Compound	Symmetry	Case	Theory	Remark	Result
uncovered (111) face of aluminum	-	C atom (in CH2O; bonded to 2 H and O, and to Al of the surface) of the adsorbed product of the step OMe* → H2C=O* + H* (earlier: OMe is adsorbed alone), adsorption density 0.91 nm⁻²	PBEsol ΔSCF on r2SCAN+rVV10 geometries	not checked against measurements; the product may have lower forms	core-level C 1s binding-energy shift (relative to C bonded to 3 H and O in gaseous MeOH, after adding the adsorbate-free surface's work function) -3.42 eV
amorphous In-Ga oxide (In:Ga = 1:5)	-	O atom (bonded to 3 Ga; 3.53 Å from the defect) at interstitial H (charge -1; as H on metal; nearest metals Ga at 1.5 Å, Ga at 2.3 Å, Ga at 2.9 Å, Ga at 3.3 Å and In at 3.4 Å)	LAK on r2SCAN geometries	such values missed their lab check; a learned potential made the glass; usually not the lowest form at this charge	¹⁷O QCC (C_Q) 4.59 MHz
transition state for P diffusion into Ni/Si-terminated NiSi(111)	-	b < a < c, 1.3 × 10¹⁴ cm⁻² P, connecting the most stable on-surface and ≤2.15 Å subsurface sites	rev-vdW-DF2	the saddle leads to a state with a displaced host atom	frozen-host vibration frequency of the phosphorus atom for the softer of its two modes transverse to the path 306 cm^-1; frequency ν of the stiffer of the two P vibrations perpendicular to the diffusion path, host held fixed 351 cm^-1
uncovered (110) face of molybdenum	-	band of the symmetric Mo-B stretch of B bonded to four Mo (one mode per cell) at the reacting site after the step BH3 → BH2* + H*, cell area 1.1 nm²	rev-vdW-DF2	such values missed their lab check in r2SCAN+rVV10; the product may have lower forms	harmonic frequency ω 523 cm^-1
amorphous mixed oxide of indium, gallium and zinc in the atomic proportions 3:2:1	-	O atom (bonded to 2 In and 1 Ga; 3.17 Å from the defect) at interstitial H (charge +1; as a hydroxyl; nearest metals Ga at 2.2 Å, Ga at 2.4 Å, Zn at 2.5 Å, In at 3.0 Å and In at 3.0 Å)	r²SCAN	not checked against measurements; a learned potential made the glass; without the cell's charged background, about 0.2 eV higher per unit of positive charge; with the core hole its sign may differ	initial-state contribution to the O 1s binding energy shift from the average over O atoms in the defect-free film 0.29 eV; initial-state ΔBE(O 1s) vs. the same atom without the defect -0.05 eV
the fourth transition state in the aqueous cleavage of the Ge-Ge bond of Ge(OH)3-GeH3 (a cluster model of germanium) by water (helped by H3PO4)	-	3 further explicit waters, etchant at 1 mol/L, associative path; at this point: Ge-Ge breaks and H transfer	B3LYP-D4/C-PCM	-	Ge-Ge bond distance (bond to the leaving group) 3.524 Å; absolute value of the imaginary frequency 71 cm^-1
clean GaN(10-10) surface	-	N atom (bonded to 2 C and Ti, and to Ga of the surface; one of 2 alike) of intact adsorbed Ti(NMe2)4, adsorption density 1.01 nm⁻²	r2SCAN+rVV10	partly dissociated, with a bond stretched by over 18%	d_N-C 1.47 Å; d_N-Ti 2.31 Å; d(N–Ga_surf) 1.96 Å; height relative to the topmost heavy atom of the surface before adsorption 1.9 Å
Ti in place of Al at the 180° domain wall on (10-10) in wurtzite AlN	-	the zigzag inversion boundary IDB*, charge +1, one defect per 185 Å² of wall, wall moving held flat	HSE06 on r2SCAN+rVV10 geometries	not checked against measurements; uncorrected for its images' field, which can attract the wall	activation energy for the domain wall to step through the defect (easier direction) 5.476 eV; energy barrier for the domain wall to step through the defect in the harder direction 5.513 eV; ΔE_barrier for the DW to pass the defect, overall, easier direction 6.017 eV; ΔE_barrier for the DW to pass the defect, overall, harder direction 6.018 eV
CoCl2(10-14) with one added CoCl2 unit	-	reaction Co* + 2 Cl* + NMe3(g) → CoCl2(NMe3)(g) at the added Co atom (originally bonded to 4 Cl), 1.49 nm² cell	HSE06-D3(BJ)//r2SCAN+rVV10	not checked against measurements	overall energy of reaction per atom etched 0.09 eV
Zr in place of one Ni atom 1.7 Å below the ferromagnetic Ni(100) surface	-	-	RPBE on rescaled rev-vdW-DF2 geometries	the same calculation in rev-vdW-DF2 missed its lab check on pure metals	formation energy of substitutional Zr on the Ni site, referenced to solid Zr and ferromagnetic solid Ni -1.06 eV; segregation energy E_seg with respect to the same type of site at a depth of 5.2 Å (negative if this site is favoured) -0.18 eV
beta-gallium(III) oxide	-	Al_Ga-Zn_Ga, charge 0, spin 1/2, on the Ga site with 4 O at a mean 1.84 Å and the Ga site with 6 O at a mean 2.00 Å, about C1 symmetry, nucleus: O with 3 Ga at 1.86 to 2.00 Å, 2.45 Å from the atom with the most spin	PBEsol on HSE06 geometries	-	isotropic part of the ¹⁷O hyperfine tensor -25.5 MHz; ¹⁷O anisotropic hfi parameter (A∥ − a)/2 -32.5 MHz; ¹⁷O CQ 2.14 MHz; Voronoi atomic spin population ρ 0.204 electrons
InAl3As4	P-43m	C on In's site, an ordered alloy	HSE	this method missed its lab check on levels	no-phonon line energy for hole trapping by the defect in charge state 0 1.43 eV; relaxation energy E_rel (hole capture, initial charge 0) 0.21 eV; average phonon energy for hole capture in charge state 0 32 meV; lower bound on the Huang–Rhys factor S for hole capture in charge state 0 6.6; classical NMP hole-capture barrier (initial charge state 0) 1.77 eV; PL band maximum ħω_max for radiative capture of a VBM hole in charge state 0 1.22 eV
amorphous Si2N2O with 1.7 × 10¹⁴ NH2/cm², 3.4 × 10¹⁴ OH/cm² and 3.4 × 10¹⁴ NH/cm²	-	etch step (*NH)(*O)SiF2 + HF(g) + NH3(g) → (*NH)SiF3 + *OH + NH3(g) (HF breaking the Si-O back bond, with NH3 as the proton's relay; once the site has reacted with 1 HF), at the Si whose 1.62 Å bond ruptures, initially bound to F at 1.58 and 1.60 Å, O at 1.62 Å and N at 1.68 Å, lateral cell area 1.18 nm²	HSE06-D3(BJ)//r2SCAN+rVV10	not checked against measurements; a better way to the gas may need less; its edge-sharing tetrahedra may be unusually reactive; one patch of a glass that a learned potential made; one site of one small amorphous model; the surface is metastable, as it has a lower form	desorption energy E_des of the volatile product 0.22 eV
parallel-stacked bilayer WS2 along the AbA BcB → AbA CaC sliding path	-	8 GPa pressure applied perpendicular to the layers, first letter is the lowest site, anion sites in capitals	rev-vdW-DF2	not checked against measurements; this method probably binds layers somewhat too strongly	barrier to relative in-plane translation of the layers 59.29 meV per unit cell; sliding energy barrier per unit area 6.812 meV/Å^2
silicon carbide	F-43m	scandium replacing silicon at the carbon core of the Lomer edge dislocation, Burgers vector 1/2⟨110⟩, line along ⟨110⟩, glide plane (001), core structure: 5/7 ring, one defect per 12.3 Å of line	r²SCAN	the crystal between the cell's cores is strongly sheared	nearest-neighbour distance of Sc in the bulk, charge state -1 2.10 Å; q_Löwdin(Sc), bulk, defect charge -1 1.04 e
amorphous In-Ga-Zn oxide (In:Ga:Zn = 3:1:2)	-	In atom (bonded to 5 O; 3.52 Å from the defect) at an O vacancy with one H 4.4 Å away (charge -1; as H on metal; the missing O was bonded to 3 In; the metals nearest to the vacant site are In at 1.5 Å, In at 2.2 Å, Ga at 2.5 Å, In at 2.7 Å and In at 3.5 Å)	HSE06 on r2SCAN geometries	such values missed their lab check, which had only other elements; a learned potential made the glass; it may ionize in a larger cell; metals trap two of the electrons, and in HSE06 such forms are almost never as stable as charge +1; includes a lasting rearrangement of the glass	¹¹⁵In C_Q -182 MHz
CH3OH(a) → CH3(a) + OH(a) on Ir(111) precovered with 7.8 × 10¹⁴ CO/cm²	-	surface cell area 1.03 nm²	harmonic transition-state theory on r2SCAN+rVV10//rev-vdW-DF2	the same calculation in rev-vdW-DF2 missed its lab check on clean surfaces' barriers; the layer rearranges into a higher form than its reference, and a lower one may exist; a lower path, on which other bonds change too, may exist	log10 of the forward rate constant in s⁻¹ at 200 °C -10.8; log10 of the forward rate constant in s⁻¹ at 300 °C -6.6; log10 of the forward rate constant in s⁻¹ at 400 °C -3.7; log10 of the backward rate constant in site⁻¹ s⁻¹ at 300 °C and unit coverages -4.8; log10 of the reactive sticking probability at 300 °C, assuming no blocking by the layer -18.3
indium(III) arsenide	-	point defect Gd_In, neutral, defect concentration 1 × 10²⁰ cm⁻³	PBEsol (partly with r2SCAN force constants) + T-matrix and Boltzmann transport	the same calculation in r2SCAN missed its lab check; the host's gap nearly or wholly closes in this functional	relative lowering of the 300 K lattice thermal conductivity 50 %; thermal resistivity increment ΔW (300 K) 47 m K/kW
non-crystalline In-Ga oxide of metal composition In:Ga = 3:1	-	In atom (bonded to 5 O; 2.92 Å from the defect) at interstitial H (charge -1; as a hydroxyl; nearest metals In at 2.3 Å, In at 2.4 Å, In at 2.7 Å, In at 2.9 Å and In at 2.9 Å)	r²SCAN	not checked against measurements; a learned potential made the glass; metals trap two of the electrons, and in HSE06 such forms are almost never as stable as charge +1; without the cell's charged background, about 0.2 eV higher per unit of positive charge; with the core hole its sign may differ	initial-state contribution to the In 1s binding energy shift from the average over In atoms in the defect-free film 0.59 eV; initial-state ΔBE(In 1s) vs. the same atom without the defect 0.33 eV
O vacancy with one H inside, in amorphous InGeO (cation ratio In:Ge = 5:1)	-	n-type limit (EF at the CBM), references ½O2 and ½H2	HISS	a learned potential made the glass; not checked against measurements; some of its traps are shallow in r2SCAN, and may ionise in a larger cell	σ(E_f) over sites, q = -1 0.84 eV
a regular Si-Si bond with added F near the interface of SiO2 on relaxed Si0.5Ge0.5(001)	-	0.7 Å into the Si0.5Ge0.5 from interface 2	r²SCAN	one site in one model; the passivant doesn't stay bonded at the defect; not checked against measurements	E_pass (vs. F2 molecules, EF at Si0.5Ge0.5 midgap, exothermic if negative) -3.13 eV; passivation ΔE (exothermic negative) for reaction with HF giving off 1/2 H2, Fermi level at gap center of Si0.5Ge0.5 -0.32 eV
crystalline ZnF2	P42/mnm	etch reaction ZnF2(s) + N2H4(g) → ZnF2(N2H4)(g)	RPBE//r2SCAN+rVV10	only r2SCAN+rVV10 has a lab check's verdict	overall energy of reaction per atom etched 0.58 eV
single W adatom at a densely packed step edge of Ta(110)	-	-	transition-state theory on PBEsol	the same calculation in r2SCAN+rVV10 missed its lab check on barriers	per-path rate constant for hopping along the foot of the step at 25 °C 5.2 s⁻¹; per-path rate constant for hopping along the foot of the step at 100 °C 1100 s⁻¹; per-path rate constant for hopping along the foot of the step at 250 °C 480000 s⁻¹; per-path rate constant for hopping along the foot of the step at 400 °C 1.4e+07 s⁻¹
amorphous InGaZnO4 of low density (5.24 g/cm³)	-	O atom (of those within 4 Å) whose 1s level changes most at an O vacancy (charge +2)	r2SCAN ΔSCF	not checked against measurements; a learned potential made the glass; without the cell's charged background, about 0.2 eV higher per unit of positive charge; some sites aren't minima in HSE06; most sites include a lasting rearrangement of the glass	relative O 1s binding energy (O mean in the defect-free film set to zero), mean across the 4 sites with 2 In + 1 Zn coordination -0.20 eV